Simulation summary

| Formula | Space group | Method | Remark | E_f [eV atom⁻¹] |
|---|---|---|---|---|
| Y7Ni2TeSe | No. 44 | r²SCAN+rVV10 | doubtful: it includes the strain energy of another functional's geometry | -0.83 |
| TaTiP2 | Pc | RPA@PBEsol | doubtful: it includes the strain energy of another functional's geometry | -1.03 |
| La4Co3PdGe4N4 | No. 121 | DFT-PBEsol | - | -0.92 |
| BaIrAs2 | No. 63 | r²SCAN+D3(BJ) | - | -0.85 |
| ScPt3Al2 | No. 194 | r²SCAN+SOC | doubtful: it includes the strain energy of another functional's geometry | -1.23 |
| Rb3TaS2Se2 | No. 42 | DFT-HSE06 | - | -1.32 |
| Mg2GaBiN4 | No. 26 | PET-OMAD-S+D3(BJ) (machine-learned potential) | - | -0.32 |
| Rh4Co5 | I4/mmm | MACE-MPA-0 (machine-learned potential) | - | 0.06 |
| AuCuIn2Te4 | No. 82 | r²SCAN+D4+SOC | - | -0.30 |
| In3GaAl2As6 | No. 8 | r²SCAN+D3(BJ) | doubtful: it includes the strain energy of another functional's geometry | -0.45 |
| Sc2Te3 | R-3 | MACE-MPA-0 (machine-learned potential) | - | -1.26 |
| Zr2TiCo6P6 | No. 69 | optPBE-vdW | doubtful: it includes the strain energy of another functional's geometry | -0.80 |